Computed values

Q: What does HSE06 hybrid DFT give for Se_{O} in monoclinic HfO2 (on the O site with 3 Hf neighbours at a mean 2.08 Å, net spin 1 μB at charge +1 and 0 μB at charge 0) (remark: it has rearranged away from the named sites; one charge is never the lowest (negative U); the host also self-traps holes; such values missed their lab check)?
A: The PL FWHM (0 K, hole capture, initial charge 0) is 0.46 eV.

Q: What does HSE06 hybrid DFT give for Mn on Si's site in diamond cubic Si (space group Fd-3m) (net spin 4 μB at charge -1 and 5 μB at charge -2) (remark: such values missed their lab check)?
A: The PL FWHM (0 K, hole capture, initial charge -2) is 0.10 eV.

Q: What does DD-r2SCAN give for Ir_{i} in low quartz (SiO2) (net spin 2 μB at charge +1 and 1 μB at charge 0, in a metastable form at charge +1) (remark: such values missed their lab check)?
A: The PL FWHM (0 K, hole capture, initial charge 0) is 0.54 eV.

Task: estimate the HSE06 hybrid DFT result for Ge_{N} in GaN (net spin 2 μB at charge +1 and 1 μB at charge 0) (remark: such values missed their lab check).
Answer: PL FWHM (0 K, electron capture, initial charge +1) 0.39 eV and PL FWHM (0 K, hole capture, initial charge 0) 0.38 eV

Task: estimate the HSE06 hybrid DFT result for Ti on Si's site next to a vacancy of C in 4H-SiC (space group P63mc) (on the hexagonal site of C and the quasi-cubic site of Si, net spin 0 μB at charge 0 and 1 μB at charge -1) (remark: the spin is unsure; a lower electronic state was found; such values missed their lab check).
Answer: PL FWHM (0 K, electron capture, initial charge 0) 0.39 eV and PL FWHM (0 K, hole capture, initial charge -1) 0.38 eV

Task: estimate the DD-r2SCAN result for W_{Ga} in β-Ga2O3 (space group C2/m) (on the Ga site with 6 O neighbours at a mean 2.00 Å, net spin 0 μB at charge +3 and 1 μB at charge +2) (remark: the host also self-traps holes; such values missed their lab check).
Answer: PL FWHM (0 K, hole capture, initial charge +2) 0.55 eV

Task: estimate the HISS result for N_{Si} in β-Si3N4 (net spin 1 μB at charge 0 and 0 μB at charge -1, in a metastable form at charge 0) (remark: such values missed their lab check).
Answer: PL FWHM (0 K, electron capture, initial charge 0) 0.72 eV and PL FWHM (0 K, hole capture, initial charge -1) 0.69 eV

Q: What does DD-r2SCAN give for V_{N} in AlN (net spin 1 μB at charge +2 and 0 μB at charge +1) (remark: such values missed their lab check)?
A: The PL FWHM (0 K, electron capture, initial charge +2) is 0.54 eV.

Q: What does HSE06 hybrid DFT give for interstitial Ru in α-Al2O3 (space group R-3c) (net spin 2 μB at charge +4 and 1 μB at charge +3) (remark: the same atoms are lower as another defect; it has rearranged away from the named sites; an unsure charge correction; such values missed their lab check)?
A: The PL FWHM (0 K, electron capture, initial charge +4) is 0.71 eV.

Q: What does HISS give for Tc substituting for Ga in GaP (spin state with total moment 1 μB for defect charge +1 and 0 μB for defect charge 0) (remark: such values missed their lab check)?
A: The PL FWHM (0 K, electron capture, initial charge +1) is 0.13 eV and the PL FWHM (0 K, hole capture, initial charge 0) is 0.13 eV.

Q: What does HISS give for Ru_{Zr} in monoclinic ZrO2 (space group P2_1/c) (net spin 1 μB at charge -1 and 0 μB at charge -2) (remark: the host also self-traps holes; such values missed their lab check)?
A: The PL FWHM (0 K, hole capture, initial charge -2) is 0.56 eV.

Task: estimate the HISS result for Ir_{i} in GaAs (net spin 1 μB at charge +2 and 2 μB at charge +1) (remark: the spin is unsure; such values missed their lab check).
Answer: PL FWHM (0 K, electron capture, initial charge +2) 0.11 eV

Task: estimate the HISS result for Ir_{Ga} in CuAu-I ordered In0.5Ga0.5As (space group P-4m2) (net spin 1 μB at charge +1 and 2 μB at charge 0) (remark: the spin is unsure; such values missed their lab check).
Answer: PL FWHM (0 K, electron capture, initial charge +1) 0.12 eV and PL FWHM (0 K, hole capture, initial charge 0) 0.12 eV